Simulation summary

In experiments on Ga2S3 (Cc), the band gap is 2.8 eV. Calculations on monoclinic Ga2S3 with DFT (r2SCAN) yield a calculated electronic band gap of 2.5 eV.
With hybrid DFT (HSE06), we obtain for Sc3Se6Y (space group P21/m) a calculated electronic band gap of 1.2 eV.
Calculations on BaMg2O8P2 (space group P-3) with hybrid DFT (HSE06) yield a calculated electronic band gap of 6.6 eV.
With hybrid DFT (HSE06), we obtain for BiDySe4Tl2 (space group P2/m) (remark: 4f levels left out) a calculated electronic band gap of 0.9 eV.
Calculations on AsP3 (space group R3m) with hybrid DFT (HSE06) yield a calculated electronic band gap of 0.7 eV.
Calculations on DyHoK2Se4 (space group P2/m) with r2SCAN+rVV10 (remark: 4f levels left out) yield a calculated electronic band gap of 2.2 eV.
With hybrid DFT (HSE06), we obtain for MnTa2S6 (space group C2/m) a calculated electronic band gap of 0.5 eV.
Calculations on VIr2Pd (space group Amm2) with DFT (r2SCAN) yield a calculated electronic band gap of 0.0 eV.
Calculations on Rb4AgU3S8 (space group R-3m) with r2SCAN+rVV10 yield a calculated electronic band gap of 0.0 eV.
Calculations on F4V (space group Cmmm) with hybrid DFT (HSE06) yield a calculated electronic band gap of 4.0 eV.
With hybrid DFT (HSE06), we obtain for CuLaSn (space group F-43m) a calculated electronic band gap of 0.0 eV.
With GW (G0W0@r2SCAN), we obtain for Mg6O8V (space group Fm-3m) a calculated electronic band gap of 2.3 eV.
With hybrid DFT (HSE06), we obtain for C10H20N2NiS4 (space group P21/c) a calculated electronic band gap of 3.5 eV.
In the lab, Bi3ClO4 (C2/c) shows an optical gap of 2.79 eV (powder, indirect). Calculations on Bi3ClO4 (space group C2/c) with GW (G0W0@r2SCAN) yield a calculated electronic band gap of 4.0 eV.
In experiments on Ca2Nb2O7 (phase not stated), the band gap is 4.3 eV (powder). With hybrid DFT (HSE06), we obtain for Ca2Nb2O7 (space group Cmc21) a calculated electronic band gap of 4.5 eV.
With hybrid DFT (HSE06), we obtain for CsLiZnTe2 (space group I-4m2) a calculated electronic band gap of 2.5 eV.
Calculations on NiTeO4 (space group Imma) with hybrid DFT (HSE06) yield a calculated electronic band gap of 2.4 eV.
Calculations on C12H32Br2NiO4S6 (space group P-1) with hybrid DFT (HSE06) yield a calculated electronic band gap of 3.6 eV.
Calculations on AlCuZr4 (space group I422) with DFT (r2SCAN) yield a calculated electronic band gap of 0.0 eV.
With hybrid DFT (HSE06), we obtain for Br6KPdTl (space group C2) a calculated electronic band gap of 2.1 eV.
Calculations on Cs3Bi2Br6Cl3 (space group P-3m1) with r2SCAN+rVV10 yield a calculated electronic band gap of 2.9 eV.
Calculations on MgO4V2 (space group P1) with hybrid DFT (HSE06) yield a calculated electronic band gap of 2.3 eV.
Calculations on MgCu (space group R-3m) with DFT (r2SCAN) yield a calculated electronic band gap of 0.0 eV.
With hybrid DFT (HSE06), we obtain for MnO24P6Sb2Ti3 (space group P1) a calculated electronic band gap of 1.4 eV.